copper (Fm-3m), brittle cleavage along a (100) sheet of La solutes occupying Cu lattice sites, Γ_La = 3.92 nm⁻² (1 per 4 primitive 2D cells), cell charge q = 0, cleaved between atomic planes spaced by 1.79 Å | RPBE on rescaled r2SCAN geometries (remark: the same calculation in r2SCAN missed its lab check) | change in relaxed work of separation per La atom (bulk-to-surface segregation energy, negative if embrittling) -2.62 eV | change in relaxed work of separation ΔW<sub>sep</sub>/W<sub>sep</sub>,0 relative to the pure crystal -62.6 %